Calculations on NaLiEu2As2 in Ibam with DFT-r2SCAN yield a ΔHf of -1.1 eV/atom.